DFT results

r2SCAN predicts that BaSr3Ca4Sb4 (space group No. 38) has a mean nearest-neighbour (NN) distance of barium for a coordination number of 13 of 3.931 Å.